formula & space group & case & functional & remark & result & experiment \\
\hline
GeC3 & P-4m2 & - & GFN1-xTB (tight binding) & doubtful: the cell and its end members may not have kept one structure & mixing energy relative to Ge and C in the Fd$\bar{3}$m structure 1199 meV atom⁻¹ & - \\
ordered Hg$_{0.25}$Zn$_{0.75}$S & Pm, #6 & neutral sulfur vacancy defect (site 3 of 4), under +2% of biaxial strain in the (010) plane ({11-20} on the underlying hexagonal axes), 32-atom cell, from the pure elements & LDA & doubtful: it includes the strain energy of another functional's geometry & formation enthalpy 4.11 eV & - \\
FePtPdNi & Pmmm, #47 & - & r2SCAN & doubtful: it includes the strain energy of another functional's geometry & E$_{f}$ -0.21 eV/atom & - \\
ordered Mg$_{0.5}$Zn$_{0.5}$S$_{0.75}$Se$_{0.25}$ & P3m1, #156 & - & PBEsol & - & lattice constant a 3.941 Å; c 12.87 Å & - \\
HfVO$_{4}$ (001) & P2$_{1}$/c, #14 & 10.2 Å film & r2SCAN & - & magnetization M 0.17 μ_B/atom & - \\
NiTeSe (11$\bar{2}$0) & P3m1, #156 & 9.3 Å film & PBEsol & - & γ$_{surf}$ 0.76 J m⁻² & - \\
Ge5Si & P3m1 & Ga substituting for Ge (site 7 of 10), 10% Ga & r2SCAN & - & lattice constant a 3.943 Å; c 19.86 Å; average distance from the dopant site to its 4 nearest neighbors 2.467 Å; atomic volume change ΔΩ/Ω$_{0}$ 0.016 % & - \\
Ti$_{2}$AlC MAX phase & - & phosphorus substitutional on carbon, 1 in 8 & PBEsol & - & density of states within about 0.4 eV of the Fermi energy 0.429 states/eV per atom & - \\
rutile titania (100) & - & 11.6 Å film & HSE06 & - & electron affinity χ 5.13 eV & TiO2 (rutile, P42/mnm): electron affinity = 4 eV (single crystal, vacuum-reduced n-type, derived using Au work function 4.9 eV, Au Schottky barrier height) \\
ordered Cd$_{0.75}$Zn$_{0.25}$Se & P$\bar{4}$3m, #215 & indium substitutional on zinc, 1 in 4 & PBE & doubtful: it includes the strain energy of another functional's geometry & substitution energy E$_{sub}$ 0.77 eV & - \\
C15 NbCr2 & Fd-3m & Mo substituting for Cr, 1 in 16 & PBEsol & - & lattice constant a 6.904 Å; average distance from the dopant site to its 6 nearest neighbors 2.497 Å; atomic volume change ΔΩ/Ω$_{0}$ 1.499 % & - \\
CoPtGeSi (100) & P2$_{1}$, #4 & 9.5 Å film & PBEsol & - & nearest-neighbor distance averaged over all atoms 2.355 Å; z$_{max}$ − z$_{min}$ of the slab's atomic positions 7.875 Å; shortest interatomic distance d$_{min}$ 2.296 Å & - \\